Computed values

compound, space group, case, theory, remark, result
Ta₄Pt₄AlIn₃, No. 215, -, HSE06, -, E_f -0.6 eV/atom
LaAuO₃ (100), No. 11, t_film = 3.8 Å, r2SCAN, -, ionization potential (IP) 4.3 eV
Hf₂Mo₂C₃ (110), No. 12, t_film = 9.0 Å, vdW-DF3-opt2, -, DOS near E_F (about ±0.2 eV) 0.500 states/eV per atom
NaTl₂AlF₆, No. 225, -, HSE06, -, calculated widest band gap in the vicinity of the Fermi level 5.679 eV; calculated E_gap (HOMO-LUMO) 5.679 eV
TiMoSi (10-10), No. 189, t_film = 5.9 Å, r2SCAN, -, work function 4.2 eV
NbVGe₂Sb₂, No. 99, "niobium-site zirconium, 1 of 4 replaced", MS-PBEl, doubtful: it includes the strain energy of another functional's geometry, energy of substitution -0.6 eV
γ′-NbCo₃, -, -, LDA, -, DOS near E_F (about ±0.4 eV) 1.132 states/eV per atom
Mn3Si, R-3m, -, LDA, -, magnetic moment 1.2 μ_B/atom